Computed values

- solid Cu(S2CNMe2)2, C2/c molecular crystal with 4 formula units in the primitive unit cell: r2SCAN-D4//rev-vdW-DF2 (remark: the same calculation in rev-vdW-DF2 missed its lab check on differences between like compounds; melting and decomposition are ignored; this method overstates metal-organics' vapor pressures, on average over tenfold; a very soft mode may overstate the entropy and pressure) log10 of the vapor pressure in Pa (25 °C) -6.9, log10 of the vapor pressure in Pa (175 °C) 1.4, log10 of the vapor pressure in Pa (225 °C) 3.0, log10 of the vapor pressure in Pa (275 °C) 4.3, sublimation temperature at a vapor pressure of 1 Torr 470 K
- InGaZnO4 [P2/m], interstitial F next to interstitial F, Ga and Zn ordered in rows, charge -1, spin 1/2, about Cs symmetry, nucleus: In with 6 O at 2.14 to 2.24 Å, 3.12 Å from the atom with the most spin: DFT-HSE06 (remark: this charge is never the stable one) net spin on the atom (in its Voronoi cell) -0.003 electrons, net s spin on the atom (in its PAW sphere) -0.001 electrons, net p spin on the atom (in its PAW sphere) -0.002 electrons
- gaseous WO2(OEt)2⁺, doublet, cation of: diethoxodioxotungsten: ωB97X-D3(BJ) Hirshfeld charge on the W atom 1.03 e, least positive Hirshfeld charge on one lone O on the central W -0.21 e, most positive Hirshfeld charge on one lone O on the central W -0.09 e, Hirshfeld charge on each ethoxo ligand 0.13 e, Hirshfeld spin population on the W atom -0.04, lowest Hirshfeld spin population on one lone O on the central W 0.16
- amorphous Al2O3 with 7.2 OH per nm², reaction C3H9OSi* + H* → C3H10OSi at a full inhibitor layer of hexamethyldisilazane (bound by SiMe3(NHSiMe3) + H* → SiC3H9* + SiC3H11N; 2.7 per nm²), 1.11 nm² cell: transition-state theory on r2SCAN+rVV10 (remark: this method missed its lab check on layers' densities and losses; one patch of a glass that a learned potential made; the slab has a lower form) Arrhenius activation energy of the forward reaction (250 °C) 0.36 eV, log10 of the prefactor of the forward reaction in s⁻¹ (250 °C) 13.0, log10 of the rate constant of the forward reaction in s⁻¹ (250 °C) 9.5, log10 of the reverse rate constant in s⁻¹ (250 °C) 12.4, Arrhenius activation energy of desorption of the gaseous product (250 °C) 0.99 eV, log10 of the prefactor of desorption of the gaseous product in s⁻¹ (250 °C) 18.7
- the reaction Ru(dmbd)(CO)3* + O* → Ru(dmbd)(CO)2* + CO2* on Ru(0001), dmbd: 2,3-dimethylbutadiene: rev-vdW-DF2 (remark: this method missed its lab check; a ligand is bound by another atom than usual; only an estimate, as no saddle converged) activation barrier from the separately adsorbed reactants 1.85 eV
- TiN(100) surface without adsorbates, recoil ejection of N from the surface, kick 25° from the outward normal at a random open azimuth to the N atom, which has 5 N-Ti bonds to the surface and is outermost, 0.71 nm² cell at 0 K, one trajectory after a recoil of 11.89 eV: r2SCAN molecular dynamics magnetic moment within the N's atomic spheres (at 53.1 fs) 1.71 μB, magnetic moment within the N's atomic spheres (at 69.18 fs) 1.80 μB
- amorphous mixed oxide of indium, gallium and zinc in the atomic proportions 5:1:3, O atom (bonded to 2 In, 1 Ga and 1 Zn; 2.65 Å from the defect) at an O vacancy (charge +2; the missing O was bonded to 3 In; nearest metals In at 2.1 Å, In at 2.4 Å, In at 2.5 Å, Ga at 3.1 Å and Zn at 3.5 Å): DFT-r2SCAN (remark: not checked against measurements; a learned potential made the glass; without the cell's charged background, about 0.2 eV higher per unit of positive charge; with the core hole its sign may differ) initial-state O 1s binding-energy shift (relative to its element's mean in the defect-free film) 0.06 eV, initial-state O 1s binding-energy shift (relative to the same atom without the defect) 0.11 eV
- H2O adsorbed on Si(100)-(2×1) with one OH and one H per dimer, all OH on the same side of the row, adsorbed without dissociation, 0.85/nm²: r2SCAN+rVV10 net Bader charge on the adsorbate 0.00 e, vacuum level shift on adsorption 0.30 eV
- H2O adsorbed on bare Co(0001), coverage 1.19 per nm², intact: RPBE (remark: the same calculation in r2SCAN+rVV10 missed its lab check) adsorption energy (negative if bound) -0.09 eV
- clean Mo(110) vs. amorphous SiO2 with 4.1 OH/nm², initial uptake of MoOCl4 after the inhibitor butylphosphonic acid (100 Pa; a full layer wherever it stays), precursor pressure of 10 Pa: transition-state theory on r2SCAN+rVV10 (no better than guessing on published processes) (remark: this method missed its lab check on sticking probabilities; first steps on ideal surfaces, not a film's selectivity; one patch of a glass that a learned potential made; the slab has a lower form; this approach missed its lab check on selectivity; uptake on SiO2 is rough) log10 of the uptake rate on Mo(110) over that on SiO2 (250 °C) 6.7
- 4H-SiC [P6_3mc], Ta in an interstitial position: DFT-HSE06 (remark: a lower state may be missing; this method missed its lab check) lowest stable charge -1 e
- MoSe2 multilayer with 3 layers ordered AbA, CaC, AbA from bottom to top, stacking read from the bottom up, capitals denote anions, perpendicular displacement field D/ε0, positive from bottom to top, ions clamped: r2SCAN+rVV10 (remark: not checked against measurements) out-of-plane electronic polarizability per area over ε0 (slope of the potential step against the field) 16.74 Å
- RuSi [Pm-3m], freestanding (100) thin film (t = 0.44 nm), 3 atomic layers, Si-terminated on both sides, T = 300 K, transport along [011]: PBEsol on rescaled r2SCAN geometries (remark: not checked against measurements) ballistic conductance per width 5.09 G₀/nm, ballistic conductance per cross-sectional area 0.903 ×10¹⁵ S/m², ratio to the bulk's ballistic conductance per area 2.00, ratio to the bulk's conductivity (at the same constant relaxation time) 1.22
- SiO2 [P3_121], α-quartz phase, sheared on the (01-11) plane in the [-12-1-3] direction, remaining stresses relaxed to zero: DFT-r2SCAN (remark: the indices depend on the axes' setting, which may be turned 180° about c from the usual one) distance between the Si-O neighbours that the load stretches most (at 0% shear strain) 1.617 Å, distance between the Si-O neighbours that the load stretches most (at 1.4% shear strain) 1.616 Å, distance between the Si-O neighbours that the load stretches most (at 3.5% shear strain) 1.616 Å, distance between the Si-O neighbours that the load stretches most (at 7% shear strain) 1.615 Å, distance between the Si-O neighbours that the load stretches most (at 10.5% shear strain) 1.615 Å, distance between the Si-O neighbours that the load stretches most (at 14% shear strain) 1.616 Å
- Cl/Si0.5Ge0.5(100)-(2×1) (two Cl per dimer, one on each atom), reaction SiH4 → SiH3* + H* (opening one of the surface's Si-Ge bonds), lateral cell area: 1.22 nm²: rev-vdW-DF2//r2SCAN+rVV10 (remark: not checked against measurements; one random arrangement of the alloy) reaction energy (from the separated reactants to the adsorbed products) 0.40 eV
- chlorine substituting for oxygen in amorphous indium gallium zinc oxide (In:Ga:Zn = 1:1:2), O position, pre-defect bond distances (Å): 1.90 (Ga), 2.08 (Zn), 2.09 (In), 2.25 (Zn), EC − EF = 0, ref. ½Cl2 and ½O2: DFT-r2SCAN (remark: a learned potential made the glass; not checked against measurements; one site in one model) formation energy (charge +1) 1.23 eV
- C15 Al2Lu, orientation-averaged, single crystal, diffuse surface scattering (p = 0): PBEsol + a Boltzmann size-effect model (remark: not checked against measurements; its bulk resistivity comes from a calculation that missed its lab check) square-wire resistivity at 295 K (5 nm wide) 53.4 μΩ cm, square-wire resistivity at 295 K (10 nm wide) 38.6 μΩ cm, square-wire resistivity at 295 K (20 nm wide) 31.1 μΩ cm, square-wire resistivity at 295 K (50 nm wide) 26.9 μΩ cm
- surface reaction (CH3)2NNH2_ads → CH3N(CH2)NH2_ads + H_ads on single-crystal Mo(110): r2SCAN+rVV10//rev-vdW-DF2 (remark: not checked against measurements) reaction energy (each species adsorbed separately) -0.89 eV
- Si–Ge oxidation by H2O2(aq) in SiGe modeled as the SiH2F-GeH3 cluster, microsolvated by 3 additional H2O, c(etchant) = 1 mol/L, oxidation in multiple steps: ωB97M-V/C-PCM//B3LYP-D4 (remark: this method missed its lab check) Gibbs energy of the reactant complex relative to the separated reactants (25 °C) 23.2 kJ/mol, Gibbs energy of the first transition state relative to the separated reactants (Si-O forms and 2 H transfers, 25 °C) 57.5 kJ/mol, Gibbs energy of the intermediate relative to the separated reactants (adduct, 25 °C) 53.3 kJ/mol, Gibbs energy of the second transition state relative to the separated reactants (Ge-O forms, Si-Ge breaks, O-O breaks and 2 H transfers, 25 °C) 90.6 kJ/mol, Gibbs energy of the product complex relative to the separated reactants (25 °C) -429.2 kJ/mol
- H/Ge(001)-(2×1) with ε∥ = +1.5%, reaction H* + H* → H2(g) (recombinative desorption) with one atom from each of two neighbouring top atoms that aren't dimerised (GeH-H and GeH-H), 2.64 nm² slab cell: RPBE//r2SCAN+rVV10 (remark: r2SCAN+rVV10 missed its lab check on barriers; a lower path may exist) activation barrier 1.82 eV, reverse barrier (from the adsorbed products) 2.10 eV
- aqueous [Hf(C3H2O4)2(H2O)3], distorted pentagonal bipyramidal, singlet, ligand bound by 4 carboxyl O; ligand, in any protonation state: malonate: B3LYP-D4/C-PCM with no outer waters shortest bond length from Hf to the ligand's carboxyl O 2.064 Å, longest bond length from Hf to the ligand's carboxyl O 2.131 Å, shortest bond length from Hf to water 2.247 Å, longest bond length from Hf to water 2.267 Å
- defect complex V_O + 2 H near the heterointerface of an amorphous HfO2 film on amorphous In3GaZn2O8, a-In3GaZn2O8 side of interface 1, d = 0.5 Å: DFT-r2SCAN (remark: one site in one model; a lower structure may be missing; not checked against measurements) binding energy (positive if bound) relative to 2 separate atoms of interstitial H 6.3 Å into the amorphous In3GaZn2O8 (Fermi level at mid-gap of amorphous In3GaZn2O8) -1.26 eV
- amorphous mixed oxide of indium, gallium and zinc in the atomic proportions 3:1:2, In atom (bonded to 5 O; 3.83 Å from the defect) at interstitial H (charge +1; as a hydroxyl; nearest metals Zn at 2.5 Å, In at 2.5 Å, Zn at 2.7 Å, In at 2.8 Å and Ga at 3.5 Å): LAK on r2SCAN geometries (remark: such values missed their lab check, which had only other elements; a learned potential made the glass; includes a lasting rearrangement of the glass) quadrupole coupling C_Q of ¹¹⁵In -150 MHz
- aqueous conversion of [Ni(C6H8N3O2)(H2O)3]⁺ (octahedral, triplet, ligand bound by 1 amine N, 1 carboxyl O and 1 ring N, protonated at ring N) to [Ni(C6H8N3O2)(H2O)4]⁺ (octahedral, triplet, ligand bound by 1 amine N and 1 ring N, protonated at ring N), balanced by liquid water; ligand, in any protonation state: L-histidinate: ωB97M-V/SMD//B3LYP-D4 with no outer waters (remark: not checked against measurements) standard Gibbs energy change at 25 °C 22.2 kJ/mol